Calculated properties

At the r²SCAN+rVV10 level, a surface Al atom (bonded to 6 Ru and Al, and to O of the adsorbate; 0.1 Å above the adsorbate-free surface's top heavy atom; one of 2 alike) beside reacted O2 (split into 2 × O (on Al and Ru)) on bare RuAl(110) (coverage 1.00 per nm²) (remark: other products may be lower) shows a shortest bond length Al-Ru of 2.56 Å, a longest bond length Al-Ru of 2.70 Å, a bond length Al-Al of 2.86 Å and a bond length Al-O (to the adsorbate) of 1.81 Å.
According to LC-ωPBE-D3(BJ)/SMD//B3LYP-D4 with no outer waters and a literature proton hydration energy, the solution equilibrium C₇H₆O₂ ⇄ C₇H₅O₂⁻ + H⁺ (solvent: water) (ligand, in any protonation state: benzoate) (remark: the same calculation in ωB97M-V/SMD missed its lab check; the method's mean absolute error on like measurements is 3.8 log units) has a pKa at 25 °C of 7.8.